Calculated properties

1. Al5P3Sb2 [Imm2]: PET-OMat-S (machine-learned potential) isotropic aggregate VS 3.416 km/s, Debye temperature (elastic) 391.0 K
2. Hf2Co2Au [P4/mbm], (100) surface, 3.5 Å film: hybrid DFT (HSE06) (remark: doubtful: it includes the strain energy of another functional's geometry) surface energy γ 1.4 J/m^2
3. 3R beta-CuCNS, point defect Sn_Cu, 1/8 substitution: DFT-PBEsol (remark: doubtful: differences from other cells or methods may come from unequal k-meshes, smearings or other settings) largest local spin magnetic moment μ_spin 0.099 Bohr magnetons
4. Ta2WRu [Fm-3m, cubic], point defect Ru_W^0, supercell size: 32 atoms: rSCAN average DOS within approximately ±0.4 eV of the Fermi level 0.457 states/eV per atom
5. MgAlInSnO6 [R3, rhombohedral]: DFT-PBEsol effective mass of electrons 0.26 m_0
6. MgCdHgS3, film, in (010) orientation,, thickness ≈ 8 Å, indexed as {100} in the underlying tetragonal cell, Te substituted for the outermost S: hybrid DFT (HSE06) conduction band minimum below the vacuum level 3.7 eV
7. YPd3Ga4 [P4/mmm, tetragonal]: DFT (r2SCAN) formation enthalpy -0.6 eV atom⁻¹
8. Mg5Ag4Zn [P4/mmm]: PET-OMat-S (machine-learned potential) softest optical mode frequency at q = 0 (negative if unstable) 51.53 cm^-1